Calculated properties

When a Ru_V× center in NbVRu₂ (space group P4/mmm, tetragonal) (calculated in a cell of 32 atoms) is calculated with r2SCAN meta-GGA, the mean outward NN displacement Δr around the defect is 0.073 Å and the maximum host-atom displacement is 0.082 Å. We ran r2SCAN meta-GGA on a v_Sr× center in SrRu₂GeAs (space group I4mm, tetragonal) (calculated in a cell of 25 atoms) and found that its mean outward NN displacement Δr around the defect is -0.006 Å and its maximum host-atom displacement is 0.040 Å. We ran DFT (PBEsol) on a v_Sc× center in MgYSc₂Cu₄ (space group R3̄m, rhombohedral) (calculated in a cell of 32 atoms) and found that its mean outward NN displacement Δr around the defect is -0.077 Å and its maximum host-atom displacement is 0.674 Å. We ran r2SCAN meta-GGA on a v_Sc× center in ScZnGaAl (space group Pmmm, orthorhombic) (calculated in a cell of 32 atoms) and found that its mean outward NN displacement Δr around the defect is -0.103 Å and its maximum host-atom displacement is 0.123 Å. When a neutral vanadium-on-Ga antisite in VCuGa₂ (space group P4/mmm, tetragonal) (calculated in a cell of 32 atoms) is calculated with r2SCAN meta-GGA, the mean outward NN displacement Δr around the defect is -0.021 Å and the maximum host-atom displacement is 0.066 Å. When a v_Ag× center (site 3 of 3) in Ag₅Al₃ (space group C2/m, monoclinic) (calculated in a cell of 24 atoms) is calculated with r2SCAN meta-GGA, the mean outward NN displacement Δr around the defect is -0.043 Å and the maximum host-atom displacement is 0.097 Å. We ran DFT (PBEsol) on a v_Cr× center in Ti₄CrN₅ (space group R3̄m, rhombohedral) (calculated in a cell of 40 atoms) and found that its mean outward NN displacement Δr around the defect is 0.066 Å and its maximum host-atom displacement is 0.087 Å. We ran r2SCAN meta-GGA on a v_Sb× center (site 5 of 7) in In₅Al₂Sb₇ (space group P1, triclinic) (calculated in a cell of 42 atoms) and found that its mean outward NN displacement Δr around the defect is -0.478 Å and its maximum host-atom displacement is 0.581 Å.